Simulation summary

amorphous In-Ga-Zn oxide (In:Ga:Zn = 4:1:1), O atom (bonded to 2 In, 1 Ga and 1 Zn at 1.88 to 2.20 Å), defect-free, quenched sample 7; r2SCAN with semicore states (remark: such values missed their lab check; a learned potential made the glass); ¹⁷O quadrupole coupling C_Q (eQV_zz/h): -1.91 MHz
amorphous In-Ga oxide (In:Ga = 1:2), In atom (neighbours O at 2.04, 2.04, 2.07 and 2.17 Å; nearest metal Ga at 3.10 Å; 4.2 Å from the defect) at an O vacancy holding one H (charge 0; as H on metal; the missing O was bonded to 1 In and 2 Ga; nearest metals Ga at 1.8 Å, In at 2.2 Å, Ga at 2.3 Å, Ga at 3.3 Å and Ga at 3.7 Å); r2SCAN (remark: not checked against measurements; a learned potential made the glass; this method's Ga and In couplings were 30 to 70% too small in two measured radicals; the isotropic part lacks core polarization; this form is never the stable one in HSE06); ¹¹⁵In isotropic hyperfine coupling constant: 66.3 MHz; ¹¹⁵In hyperfine coupling tensor principal component (smallest in magnitude): 65.2 MHz; ¹¹⁵In HFCC (intermediate-magnitude principal component): 65.2 MHz; ¹¹⁵In HFCC (largest-magnitude principal component): 68.6 MHz
baddeleyite-type hafnia, magnesium–copper complex (Mg$_{Hf}$–Cu$_{i}$), charge +1, atom: O with 1 Cu at 1.82 Å, 2 Hf at 2.16 to 2.23 Å and 1 Mg at 2.24 Å, 1.8 Å from the defect; PBEsol ΔSCF on r2SCAN geometries (remark: such values missed their lab check; less sure, as charge may have moved towards the hole); ΔE$_{B}$(O 1s) relative to the same site in the perfect lattice: 0.59 eV; O 1s XPS chemical shift vs. the mean of all oxygen sites in the defect-free crystal: 0.35 eV
decomposition of adsorbed Ni(CH$_{3}$C(CH$_{2}$)CH$_{3}$) to an adsorbed Ni atom and adsorbed CH$_{3}$C(CH$_{2}$)CH$_{3}$ on the Al-terminated (100) surface of NiAl; harmonic transition-state theory on rev-vdW-DF2 (remark: this method missed its lab check on barriers; the barrier may be too low, as DFT didn't follow the whole path); log10 k$_{f}$(200 °C) in s⁻¹: 4.6; log10 k$_{f}$(300 °C) in s⁻¹: 6.0; log10 k$_{f}$(400 °C) in s⁻¹: 6.9; log10(k$_{rev}$/s⁻¹) at 300 °C, per site at unit coverages: 5.8
amorphous In-Ga-Zn-O (In:Ga:Zn = 3:1:1), In atom (neighbours O at 2.14, 2.15, 2.20, 2.20 and 2.31 Å; H at 1.89 Å; nearest metal Zn at 3.05 Å; 1.89 Å from the defect) at interstitial H (charge -1; as H on metal; nearest metals In at 1.9 Å, In at 2.2 Å, Ga at 2.8 Å, Zn at 2.9 Å and In at 2.9 Å); r2SCAN (remark: such values missed their lab check, which had only other elements; a learned potential made the glass; usually not the lowest form at this charge); C_Q(¹¹⁵In): 215 MHz; η$_{Q}$: 0.64
InGaZnO$_{4}$ (IGZO), oxygen recoil atom, layered, Ga/Zn-ordered structure, axes b < a < c, bonded to 1 Ga and 3 In, 182-atom cell at 0 K, kicked along [-1 0.49 -0.37], 60° from pointing at a bonded neighbour, on a line that passes 0.8 Å from the Zn atom 3.7 Å ahead; r2SCAN molecular dynamics (remark: not checked against measurements; may depend on the k-points and the cell's size); excess energy of the relaxed damaged cell over the undamaged cell following a recoil of 20.6 eV: 5.99 eV
amorphous ZrO2, reaction Zr-O + CH3OH → Zr-OCH3 + H-O of one molecule with one Zr-O bond, at one 2.38 Å bond picked as typical, with the attacked Zr bonded to 6 O, and the leaving O to 4 Zr at angles of 86°, 92° and 92° to the bond, in the product; r2SCAN+rVV10 (remark: a learned potential made the glass; other bonds change too; the molecule splits at another bond first); q$_{Bader}$(attacked Zr): 2.64 e; QTAIM charge of the leaving O atom: -1.31 e; Bader charge on the O atom of the molecule: -1.24 e; partial charge (Bader) on the transferred H: 0.58 e
HI adsorbed on Al/Co-terminated CoAl(110) precovered with 3.3 I per nm², 0.91 nm² cell; RPBE//rev-vdW-DF2 (remark: the same calculation in rev-vdW-DF2 missed its lab check on clean surfaces); adsorbate binding energy (negative = attractive): -0.13 eV; ΔE$_{ads}$ relative to the clean surface (positive = weaker adsorption): 0.01 eV
α-cristobalite SiO2(101) with 4.9 single silanols per nm², reaction O-H* + CrO2Cl2 → O-CrO2Cl* + HCl (first ligand exchange), 1.63 nm² cell; ωB97M-V//r2SCAN+rVV10 (remark: r2SCAN+rVV10 missed its lab check on barriers); E$_{a}$ (relative to the adsorbed state): 0.78 eV; ΔE$_{TS}$ with reactants at infinite separation as reference: 0.37 eV; reverse activation barrier measured from the adsorbed final state: 0.61 eV; overall kinetic barrier for reaction and desorption (largest cumulative climb between any state and a later one): 0.78 eV
cubic HfC (hafnium carbide) (Fm-3m, No. 225), vacancy-assisted niobium migration, on Hf's site, paired with a vacancy of Hf; optB86b-vdW on r2SCAN geometries (remark: not checked against measurements; activation energies built on it missed their lab check); barrier to long-range 3D migration: 6.15 eV; energy of the highest solute–vacancy exchange transition state above the lowest-energy solute–vacancy pair: 6.15 eV
the gas-phase protolysis Al(C2H5)2F + HF → Al(C2H5)F2 + C2H6; ωB97M-V//ωB97X-D3(BJ); enthalpy change from reactants to products at 298 K: -194.2 kJ mol⁻¹; free enthalpy of reaction Δ$_{r}$G at 100 °C and 1 bar: -195.2 kJ mol⁻¹; free enthalpy of reaction Δ$_{r}$G at 200 °C and 1 bar: -195.7 kJ mol⁻¹; free enthalpy of reaction Δ$_{r}$G at 300 °C and 1 bar: -196.0 kJ mol⁻¹; free enthalpy of reaction Δ$_{r}$G at 400 °C and 1 bar: -196.2 kJ mol⁻¹
Ge (germanium), tungsten at a substitutional site (WGe), at the measured lattice, charge 0, spin 1, about Td symmetry, nucleus: Ge with 4 Ge at 2.45 Å, 4.03 Å from the atom with the most spin, mean of 12 alike; HSE06 (remark: the isotropic part lacks core polarization); smallest-magnitude principal value of the ⁷³Ge hyperfine tensor: -6.96 MHz; ⁷³Ge A-tensor principal component (second largest in magnitude): -6.98 MHz; principal component of A(⁷³Ge) with the largest absolute value: -8.10 MHz